ordered K0.5Na0.5SrCl3 in R3, -2.4% equibiaxial strain in (10-10) | r²SCAN (remark: doubtful) | directional harmonic mean hole mass ⟨1/mh*⟩⁻¹: 1.585 mₑ
FeRhTi4 in P4/mmm | SevenNet-0 (machine-learned potential) | bulk modulus: 162 GPa
HfNbS4 in P2/m | LAK | density of states within about 0.2 eV of the Fermi energy: 0.394 states/eV per atom
Co4CuIn in F-43m | PBEsol+SOC | magnetic moment per atom: 1.0 Bohr magnetons per atom
CdGa2HfO6 in P-6m2 | GGA-PBEsol | heat of formation: -1.8 eV/atom
rocksalt lanthanum monosulfide in Fm-3m | PET-OMat-S (machine-learned potential) | bulk modulus: 78 GPa; vs measured: bulk modulus 89 GPa
Ir2NiSe4 in C2/m, -0.8% [001] uniaxial strain | r²SCAN | density of states within about 0.2 eV of the Fermi energy: 0.703 states/eV per atom
CaCuO2 in P21/m, pressure: 6 GPa | GGA-PBEsol | density of states within about 0.2 eV of the Fermi energy: 0.250 states/eV per atom
BaBi2S6 in P-31m | HSE (remark: doubtful) | directional harmonic mean hole mass ⟨1/mh*⟩⁻¹: 1.275 mₑ
MgPb2S5Sn2 in R-3m | r²SCAN | unit-cell parameter a: 4.066 Å | c: 50.44 Å | ρ: 5.769 g/cm3 | ⟨dNN⟩: 2.856 Å
Ti4CuAl5 in P4/mmm | MACE-MPA-0 (machine-learned potential) | mean atomic volume: 16 A^3/atom
ordered Sc2Te0.75Se2.25 in C2, +1.5% equibiaxial strain in (010) | HSE | longest Te bond length in the first coordination shell: 2.935 Å | lattice strain Δd/d0 of the (010) planes: -0.960 %
NbRu5Al4 in P4/mmm, at 3 GPa | GGA-PBEsol | mean atomic volume: 14 A^3/atom
CoTi4 in Ibam | HLE17 | density of states within about 0.2 eV of the Fermi energy: 1.450 states/eV per atom
ordered AlAs0.8Sb0.2 in Imm2, +2.4% equibiaxial strain in (001) | HSE | calculated band-gap energy: 1.6 eV
AsGaN4Sb4 in I-4m2 | SCAN (remark: doubtful) | density of states within about 0.2 eV of the Fermi energy: 0.343 states/eV per atom